Computed values

hybrid DFT (HSE06) gives Si-site In complexed with H in the vicinity of the Si(001)–SiO2 interface (3.6 Å into the Si from interface 1) (remark: one site in one model; not checked against measurements) an energy gained on binding H from an interstitial site 7.1 Å deep in the Si (positive if bound), with E_F at the Si valence-band maximum of 1.00 eV, an E_b (relative to H_i at 7.1 Å depth in Si, E_F = E_V + E_g/2 of Si, positive if bound) of 1.23 eV and an energy gained on trapping H from an interstitial site 7.1 Å deep in the Si with E_F at the bottom of the Si conduction band of 0.57 eV.